Calculated properties

| Formula | Symmetry | System | Theory | CBM depth below vacuum [eV] |
|---|---|---|---|---|
| hexagonal CCaFKO3(11-20) slab | P-6m2, #187 | 10.3 Å film | GGA-PBE | 1.70 |
| monoclinic NbO5V(0 1 0) slab | Cm, #8 | 9.2 Å film | HSE06 hybrid DFT | 4.57 |